Simulation summary

- Ga₂NSb (Pmc2₁), at 2 GPa: HSEsol+SOC V/N 18 Å3/atom
- FeSi (Pm-3m), at 3 GPa: MS2 V/N 10 Å3/atom
- ordered Hg₀.₇₅Zn₀.₂₅Se₀.₂₅Te₀.₇₅ (Pmm2), +0.8% biaxial strain in the (001) plane: PET-OMAD-S (machine-learned potential) V/N 32 Å3/atom
- BiSAt (P2₁/m), +3% uniaxial strain along [100]: LDA calculated band-gap energy 1.3 eV
- Al₃Ga₂InAs₆ (P3m1), +4.5% biaxial strain in the (0001) plane: DD-r2SCANH calculated lowest direct bandgap 0.890 eV
- ordered NbAs₀.₅P₀.₅ (Pc), +5.4% shear strain between [100] and [010]: r2SCAN frequency of the lowest Γ-point optical mode (negative values denote imaginary frequencies) 139.8 1/cm
- Al₂PBi (I4̄2d), +3% uniaxial strain along [001]: HSE06 calculated lowest direct bandgap 1.699 eV
- SrCdICl₃ (R3m): optB88-vdW E_form -1.8 eV/atom